First-principles data

* TaZnCu₁₅Y₇O₃₂ (#1): r2SCAN+U mass density 6.44 g/cm3, ΔE vs. competing phases 32 meV/atom